At the DFT-LDA level, P2 Pd1 in Pa-3 shows a calculated Eg (direct) of 0.847 eV. According to r²SCAN, Ge1 Pb4 S5 in I4 (-1.6% (001) biaxial strain) has a cell parameter a of 9.144 Å, a cell length c of 5.983 Å, a crystal density of 7.049 g/cm^3, an average nearest-neighbor distance ⟨dNN⟩ of 2.744 Å, a minimum distance from Pb to its nearest neighbors of 2.891 Å and a maximum distance from Pb to its first-shell neighbors of 3.072 Å.